Computed values

r2SCAN meta-GGA run on monoclinic Nb4Pd4Pt3 (C2/m, monoclinic) finished: formation energy = -0.51 eV per atom
r²SCAN+rVV10 shifted to the HSE06 gap run on monoclinic C18H14Cl2N2Pd (C2/c, monoclinic) finished: refractive index at 589 nm (at 18° from c) = 1.77, refractive index at 589 nm (along b) = 2.05, refractive index at 589 nm (at 45° from a) = 2.11